Calculated properties

Compound  Theory  Remark  Result
single Ga adatom on Si(100)-(2×1):H (1 H per Si dimer atom)  DFT-PBEsol  the same calculation in r2SCAN+rVV10 missed its lab check on metal adatoms  atomic adsorption energy with respect to the isolated atom (negative means binding) -1.546 eV
the gas-phase protolysis SiHCl3 + CH3C(O)OH → SiHCl2OC(CH3)(O) + HCl  ωB97X-D3(BJ)  -  298 K reaction entropy at 1 bar -15.0 J/(mol K); ΔZPVE from reactants to products -11.6 kJ/mol